Ti$_{2}$W$_{2}$S$_{7}$Se in P3m1, trigonal, +3% biaxial strain in the (0001) plane
functional: r²SCAN+D3(BJ)
lowest optical phonon at the zone centre (negative if imaginary): 14.36 cm⁻¹